DFT results

Crystal	Symmetry	Theory	Result
Er2Cu2O5	Pna21	r2SCAN	modulus of rigidity 56.9 GPa; Young modulus 150 GPa; Poisson's ratio σ 0.32; density 7.86 g/cc; B 138 GPa; A_U 0.39
Ba4AuSe3	Pmmm	r2SCAN+rVV10	NN Ba–Se separation 3.28 Å; NN Ba–Au separation 3.30 Å
LaNiPtSn2	P4/nmm	r2SCAN	imaginary part of the interband dielectric function at 3 eV 10; imaginary part of the interband dielectric function at 5 eV 8.0
Ca2GaGeP	P2_1/m	r2SCAN+rVV10 shifted to the HSE06 gap	calculated onset energy in excess of the band gap E_g 0.90 eV; photon energy at which the direct absorption coefficient reaches 10 μm⁻¹ 1.34 eV; optical absorption coefficient for vertical transitions at a wavelength of 589 nm 34 per μm; maximum theoretical PV efficiency for a 0.5-micrometer-thick absorber (direct absorption only) 3.3 %
C9H10ClNO	P-1	r2SCAN+rVV10	C45 2.9 GPa; C46 -2.5 GPa; C56 -1.3 GPa
BaRh4B4	P4_2/n	r2SCAN	unscreened plasma frequency 2.92 eV; root-mean-square Fermi velocity 2.78 ×10⁵ m/s; interconnect figure of merit ρλ 18.0 ×10⁻¹⁶ Ω m²; ω_p,min 1.99 eV; maximum plasma frequency 4.20 eV; ρ × λ (best axis) 9.93 ×10⁻¹⁶ Ω m²
Ba8RhPd3	C222	r2SCAN	mean Ba Bader volume 44.9 Å3; mean Rh Bader volume 40.3 Å3; mean Pd Bader volume 44.5 Å3
LiHfPdIn	F-43m	r2SCAN	DOS effective mass m_d* of the conduction band 2.3 m_e; conduction-band effective DOS at 300 K 9e+19 cm^-3; energy separation to the next conduction band 1.28 eV; hole eff. mass 0.56 m_e; density-of-states mass m_d* for holes 3.0 m_e; effective density of states in the valence band at 300 K 1.3e+20 cm^-3
LaYAu4	P4/mmm	r2SCAN	formation energy from the elements -0.9 eV per atom
NaAu2Sb2	C2/m	r2SCAN+rVV10	ratio of absorption cross-section to particle volume for a small sphere suspended in water at wavelengths of 400 to 700 nm 12 μm²/μm³; ratio of absorption cross-section to particle volume for a small sphere suspended in water at wavelengths of 700 to 1350 nm 7.5 μm²/μm³
ZnSc2GeO6	R3	r2SCAN	K_0 153 GPa
TiNbCP	P-6m2	r2SCAN	phosphorus 3p band centre (filled states only, Fermi level at zero) -3.75 eV
Ba3Lu2Zn5O11	F-43m	r2SCAN	NN Zn–O separation 1.93 Å; NN Lu–O separation 2.20 Å; NN Ba–O separation 2.77 Å
Ca3Ni7Al2	R-3m	r2SCAN	N(E_F) 0.65 per eV per atom
Ba2Cu2PuS5	C2/m	r2SCAN	hole effective mass along [010] 0.75 m_e; hole eff. mass (a direction) 1.9 m_e; out-of-plane hole effective mass (⊥ ab) 4.6 m_e
MnNi5	Cmmm	r2SCAN	K_0 197 GPa